rev-vdW-DF2//r2SCAN+rVV10 run on 4H-SiC(0001) with a single hydrogen atom chemisorbed on each first-layer Si atom, etch step (*C)3Si• + C2F6(g) → (*C)3SiF + CF3(CF2)(g) (the dangling bond taking F from C2F6), 0.98 nm² cell (remark: not checked against measurements; on the hexagonally stacked one of this polytype's two terraces) finished: energy change on adsorption of the intact reactant (negative if bound) = -0.19 eV, reaction energy from separated reactants to separated products = -1.17 eV, final-state energy relative to the separated reactants (products still adsorbed) = -1.40 eV, desorption energy E_des of the volatile product = 0.23 eV
HSE06 + transition-state theory with r2SCAN prefactors run on interstitial H in amorphous In-Zn oxide (In:Zn = 1:2), 156-atom sample no. 3 (remark: a learned potential made the glass; the activation energy is too high, to judge by measurements) finished: common logarithm of the defect's diffusion coefficient in cm² s⁻¹, charge state +1, 100 °C = -16.7, common logarithm of the defect's diffusion coefficient in cm² s⁻¹, charge state +1, 200 °C = -13.5, common logarithm of the defect's diffusion coefficient in cm² s⁻¹, charge state +1, 300 °C = -11.4, common logarithm of the defect's diffusion coefficient in cm² s⁻¹, charge state +1, 400 °C = -9.9
rev-vdW-DF2//r2SCAN+rVV10 run on ZnF2(110), reaction Zn* + 2 F* + 2 NMe3(g) → Zn vacancy + ZnF2(NMe3)2(g) at a top Zn atom (originally bonded to 5 F), 1.65 nm² cell (remark: not checked against measurements) finished: net reaction energy per atom removed = 1.25 eV
r²SCAN run on amorphous In-Ga-O with In:Ga = 3:1, H atom (neighbours In at 1.97 Å (which has 4 O), In at 2.01 Å (5 O), In at 2.40 Å (5 O); nearest O at 2.60 and 2.66 Å) at an O vacancy holding one H (charge -1; as H on metal; the missing O was bonded to 4 In; nearest metals In at 2.0 Å, In at 2.3 Å, In at 2.3 Å, In at 2.3 Å and In at 3.6 Å) (remark: such values missed their lab check, which had only other elements; a learned potential made the glass; it may ionize in a larger cell; metals trap two of the electrons, and in HSE06 such forms are almost never as stable as charge +1) finished: ²H quadrupolar coupling constant (C_Q) = 0.025 MHz, electric-field-gradient (EFG) asymmetry η = 0.60
r²SCAN run on aluminium nitride (AlN) (space group P63mc, hexagonal), ordered C-for-Al substitution (1 per 8 Al sites), wurtzite structure, neutral Al7CN8 cell of symmetry Cm, in tension along [0001], other stresses relaxed (remark: the cell distorts with no load, and only one orientation of that was followed) finished: transverse strain ε⊥ orthogonal to [-12-10] and the load under an applied tensile strain of 12.8% = -1.8 %, transverse strain ε⊥ orthogonal to [-12-10] and the load under an applied tensile strain of 13.1% = -1.8 %, transverse strain ε⊥ orthogonal to [-12-10] and the load under an applied tensile strain of 13.4% = -1.8 %, transverse strain ε⊥ orthogonal to [-12-10] and the load under an applied tensile strain of 13.8% = -1.7 %
ωB97M-V//r2SCAN+rVV10 run on a-Ta2O5 surface, OH coverage 4.7 nm⁻², reaction O-H* + O-AlMeCl* → (O)2AlCl* + CH4 (later ligand exchange; following O-H* + AlMe2Cl → O-AlMeCl* + CH4; the grafted Al is bonded to one O and two OH of the surface), 1.27 nm² cell (remark: not checked against measurements; one patch of a glass that a learned potential made) finished: overall reaction energy, products separated = -0.18 eV, energy of reaction to the separated products, best of the sites examined = -0.46 eV, E_rxn, adsorbed final state, no desorption = -0.39 eV, desorption energy E_des (gaseous product) = 0.21 eV
r2SCAN+rVV10 run on amorphous Hf2Si2O5N2, reaction Hf-N + H2 → Hf-H + H-N of one molecule with one Hf-N bond, at one 2.01 Å bond picked for a low transition state, with the attacked Hf bonded to 3 O and 2 N, and the leaving N to 4 Hf at angles of 96°, 103° and 151° to the bond, before the molecule comes (remark: a learned potential made the glass) finished: partial charge of the attacked hafnium from Bader analysis = 2.42 e, partial charge (Bader) on the leaving N = -1.72 e
HSE run on amorphous In-Ga-Zn-O (In:Ga:Zn = 1:1:2), interstitial H (charge 0; as H on metal; nearest metals Zn at 1.6 Å, Zn at 2.1 Å, Zn at 2.8 Å, Zn at 3.2 Å and In at 3.3 Å) (remark: not checked against measurements; a learned potential made the glass; the structure isn't a minimum in HSE06) finished: negative-U indicator E(q) − [E(q+1) + E(q−1)]/2, positive if this form is never stable, counting only the hydride at -1 = 2.16 eV
r2SCAN on HSE06 geometries run on monoclinic hafnium(IV) oxide, pair made of substitutional F on the O site and substitutional Sr on the Hf site (F_O–Sr_Hf), charge 0, spin 1/2, on the O site with 3 Hf at a mean 2.08 Å, about C1 symmetry, nucleus: O with 1 O at 2.09 Å and 4 Hf at 2.19 to 2.43 Å, 2.09 Å from the atom with the most spin (remark: this charge is never the stable one; in a test radical the isotropic part was over 25% off the all-electron value) finished: ¹⁷O isotropic hyperfine coupling constant = -97.3 MHz, axial component of the ¹⁷O hyperfine tensor, (A∥ − A_iso)/2 = -65.2 MHz
RPBE//r2SCAN+rVV10 run on non-crystalline SiO2 with free OH at an areal density of 1.4 nm⁻², etch step (*O)3Si(OH) + H2O(g) + H2O(g) → (*O)2Si(OH)2 + *OH + H2O(g) (H2O breaking the Si-O back bond, with a second H2O as the proton's relay), at the Si that starts bonded to O at 1.62, O at 1.63, O at 1.65 and O at 1.66 Å, whose 1.66 Å bond breaks, 1.45 nm² cell (remark: not checked against measurements; one patch of a glass that a learned potential made; one site of one small amorphous model; the surface is metastable, as it has a lower form) finished: energy change on co-adsorbing the two unreacted molecules (negative means bound) = -0.48 eV, reaction energy from separated reactants to separated products = -0.97 eV, final-state energy relative to the separated reactants (products still adsorbed) = -1.06 eV, desorption energy E_des of the volatile product = 0.09 eV
rev-vdW-DF2//r2SCAN+rVV10 run on CF2 bound to hydroxylated monoclinic ZrO2(001), areal density of bridging OH 7.5/nm², coverage 0.93 per nm², reacted: split into CF (on O and Zr) and F (on Zr), 1 C-F bond opened (remark: not checked against measurements; other products may be lower) finished: reactive adsorption energy from the gas (negative if exothermic) = -2.66 eV
PBEsol on r2SCAN geometries run on titanium disilicide (TiSi2) (space group Cmcm, orthorhombic), substitutional Sc on the Ti site (Sc_Ti), rich limits set by the pure elements or spontaneous vacancies, ignoring other compounds (remark: not checked against measurements) finished: solution energy of Sc under Ti-rich conditions, relative to bulk Sc = 0.21 eV, solution energy of Sc under Si-rich conditions, relative to bulk Sc = -1.80 eV